alpha-aluminum oxide, nickel-on-aluminum substitution, charge state +1; PBEsol; radial distance R of the 3 nearest O atoms from Ni 1.89 Å; harmonic nickel–oxygen stretch constant for the 3 closest oxygen atoms 8.3 eV/Å²; 4th to 6th shortest Ni–O interatomic distance 1.90 Å; radial spring constant between nickel and the 4th to 6th closest oxygen atoms 7.1 eV/Å²